DFT (PBEsol) predicts that monoclinic Sr₂SnS₃ (space group C2/c, no. 15) has a cell volume per atom of 25.9 Å^3/atom. hybrid DFT (HSE06) predicts that the (001) facet of cubic SrSnF₆ (space group Fm-3m, no. 225) (13.1 Å film) has a theoretical E_g^dir of 7.490 eV. DFT (PBEsol) predicts that monoclinic Pd₂Ni (space group C2/m, no. 12) has a shortest nearest-neighbor distance of 2.444 Å. DFT (PBEsol) predicts that LaTi2Zn9 (space group R-3m) has a ΔE_f of -0.24 eV per atom. DFT-LDA gives the (010) surface of ScAgF4 (space group P21/c) (7.8 Å film) (remark: doubtful: it includes the strain energy of another functional's geometry) a γ_surf of 0.80 J m⁻². PET-OMat-S (machine-learned potential) predicts that tetragonal Cr₂Co₅Ni (space group I4/mmm, no. 139) has a bulk modulus B of 144 GPa. DFT (r2SCAN) predicts that a neutral Co antisite on the Mo site (Co_Mo) in cubic TiVMoCo (space group F-43m, no. 216) (32-atom cell, from the pure elements) has a formation energy E_f of -0.48 eV. r2SCAN+rVV10 predicts that Cs2LiCrI6 (space group P-3m1) has a largest local spin magnetic moment μ_spin of 3.195 μ_B. DFT (r2SCAN) predicts that the (010) facet of monoclinic InAl₃P₃As (space group Cm, no. 8) (9.9 Å film) has a γ_surf of 0.90 J m⁻². PET-OMAD-S (machine-learned potential) predicts that the (001) facet of michenerite (PdBiTe) (13.3 Å film) has a γ_surf of 0.48 J m⁻². optB88-vdW predicts that MgVRu2 (space group P4/mmm) (remark: doubtful: it includes the strain energy of another functional's geometry) has a ΔE_f of -0.27 eV per atom. r2SCAN+SOC predicts that the (11-20) surface of KTaO3 (space group R-3) (10.9 Å film) has a CBM depth below vacuum of 1.84 eV.